compound, symmetry, system, method, maximum long-time d-shell magnetic moment in the paramagnetic phase [μB], max. d-shell μ_inst [μB]
rhombohedral chromium trichloride, R3̄c, at the lattice parameters of MoCl₃, PBEsol+DMFT, 3.074, 3.229